DFT results

Compound  Space group  Theory  Remark  E_form [eV per atom]  experiment
SrInAlGe2  P3m1  OFR2  doubtful: it includes the strain energy of another functional's geometry  -0.39  -
Ba2HfS2Se2  I4/mmm  DFT-HSE06  -  -2.11  -
TaW2  P63/mmc  r2SCAN+SOC  doubtful: it includes the strain energy of another functional's geometry  0.08  -
WMo2STeSe4  Cm  rev-vdW-DF2  -  -0.62  -
Sc5Sb3S  P63/mcm  DFT-r2SCAN  -  -1.30  -
Ba3Se2Po  P-3m1  r2SCAN+D3(BJ)-ATM  -  -2.21  -
BaCaPb2Sn4O12  P4/mmm  DFT-PBEsol  -  -1.86  -
Pd6NiAl2  Fmmm  PET-OMat-S (machine-learned potential)  -  -0.57  -
NbWMoSe6  Cm  HSE06+D3(BJ)  doubtful: it includes the strain energy of another functional's geometry  -0.76  -
SeS7  P1  PBEsol+D3  doubtful: it includes the strain energy of another functional's geometry  -0.05  -
TaAu2Cu  P4/mmm  PET-OMat-S (machine-learned potential)  -  -0.07  -
Ni3C  R-3c  r2SCAN+rVV10  doubtful: it includes the strain energy of another functional's geometry  0.05  Ni3C (hexagonal, R-3c): formation enthalpy = 36 kJ/mol (298 K)